Computed values

compound & symmetry & theory & remark & formation energy referenced to the P4/nmm phases of CsAgPo and CsCuPo [meV/atom] \\
\hline
Cs$_{4}$CuAg$_{3}$Po$_{4}$ & I$\bar{4}$2m & r2SCAN & doubtful: the cell and its end members may not have kept one structure & 5.986 \\